{"formula": "Cs2VMnF6", "sg": "Fm-3m", "xc": "PBEsol+U", "magnetic moment [μ_B/atom]": 0.2}
{"formula": "β-lithium aluminide", "case": "(110) biaxial strain, ε = +2.25%", "xc": "LDA", "electronic density of states near the Fermi level (within about 0.2 eV) [states/eV per atom]": 0.201, "average Fermi velocity [10⁵ m/s]": 5.547}
{"formula": "BeLiP", "sg": "#166", "xc": "GGA-PBEsol", "polarization-averaged long-wavelength refractive index": 2.798, "optical birefringence (extraordinary minus ordinary)": -0.095}
{"formula": "Al₃GaInP₅", "sg": "#44", "xc": "GFN1-xTB (tight binding)", "cell volume per atom [A^3/atom]": 22}
{"formula": "AlGaB₂Sb₄", "sg": "#25", "case": "(001) plane strained biaxially by +3%, remaining dimensions unchanged", "xc": "AM05", "strain energy per atom [meV per atom]": 19.00, "average in-plane stress (tensile positive) [GPa]": 4.144}
{"formula": "B₂CTe", "sg": "#122", "xc": "GGA-PBEsol", "Hill shear modulus [GPa]": 144.0, "VRH-averaged elastic modulus E [GPa]": 339.1, "second-order elastic constant C11 [GPa]": 343.4, "second-order elastic constant C12 [GPa]": 62.98, "second-order elastic constant C13 [GPa]": 111.7, "second-order elastic constant C33 [GPa]": 318.2}
{"formula": "TiVC", "sg": "Cmmm", "xc": "r²SCAN", "unit-cell parameter a [Å]": 6.662, "b-axis length [Å]": 7.132, "lattice constant c [Å]": 3.032, "mass density [g/cm^3]": 5.109, "nearest-neighbor distance averaged over all atoms [Å]": 2.036}
{"formula": "Ga₆AsP₃Sb₂", "sg": "#1", "xc": "GGA-PBEsol", "cell volume per atom [A^3/atom]": 23}